DFT (r2SCAN) predicts that a Ga atom (bonded to 4 O; 3.78 Å from the defect) at an O vacancy holding one H (charge -1; as H on metal; the missing O was bonded to 1 In and 2 Zn; nearest metals In at 1.7 Å, Zn at 1.8 Å, Zn at 1.9 Å, Zn at 2.5 Å and Zn at 3.2 Å) in low-density amorphous InGaZnO4 (5.24 g/cm³) (remark: not checked against measurements; a learned potential made the glass; metals trap two of the electrons, and in HSE06 such forms are almost never as stable as charge +1; without the cell's charged background, about 0.2 eV higher per unit of positive charge; with the core hole its sign may differ) has an initial-state Ga 1s core-level binding energy shift relative to the Ga average in the defect-free film of -0.25 eV and an initial-state chemical shift of the Ga 1s XPS binding energy from the same atom's defect-free value of -0.04 eV.
DFT (r2SCAN) predicts that a Ga atom (bonded to 6 O; to 5 O without the defect; 3.87 Å from the defect) at an O vacancy holding two H (charge +2; as one H on metal and a hydroxyl; the missing O was bonded to 3 Ga; nearest metals Ga at 1.8 Å, Ga at 1.9 Å, Ga at 2.2 Å, Ga at 2.8 Å and Ga at 2.9 Å) in amorphous Ga2O3 (a-Ga2O3) (remark: not checked against measurements; a learned potential made the glass; without the cell's charged background, about 0.2 eV higher per unit of positive charge; with the core hole its sign may differ) has an initial-state Ga 1s core-level binding energy shift relative to the Ga average in the defect-free film of -0.13 eV and an initial-state chemical shift of the Ga 1s XPS binding energy from the same atom's defect-free value of 0.07 eV.